Computed values

PBE gives SrFe2P4O14 [P-1] (spins ferromagnetic) a magnetic moment of 0.48 μB/atom. PBE predicts that Mn3Al [I4/mmm] (on the lattice of Mn3Ga) has a magnetic moment of 0.40 μB/atom. r2SCAN gives a freestanding sheet of CrGaBr₆ a magnetic moment of 0.38 μB/atom. PW91 gives ReFePdNi₅ [P4/mmm] a magnetic moment of 0.56 μB/atom. BLYP gives La₂FeAlO₆ [P4/mmm] (at 5 GPa) (remark: doubtful) a magnetic moment of 0.23 μB/atom. optB88-vdW gives a sheet of CrTaSe4 (+0.8% uniaxial strain along a shortest lattice vector) a magnetic moment of 0.44 μB/atom. r2SCAN gives antiperovskite Gd₃AlC (biaxially strained by +0.5% in the (001) plane) a magnetic moment of 4.25 μB/atom. PBE+D3(BJ) predicts that MoVS₂Se₂ [P3m1] (biaxially strained by +1.5% in the (0001) plane) has a magnetic moment of 0.13 μB/atom. PBE gives RbKMnF₄ [I4mm] (biaxially strained by +3% in the (100) plane) a magnetic moment of 0.71 μB/atom. r2SCAN gives barium monoferrite (BaFe₂S₄) (+2% [100] uniaxial strain) a magnetic moment of 0.00 μB/atom. r2SCAN predicts that RuCo₃GeSi₃ [R3] has a magnetic moment of 0.15 μB/atom. rSCAN gives FePdNiPt [P4/mmm] a magnetic moment of 1.19 μB/atom.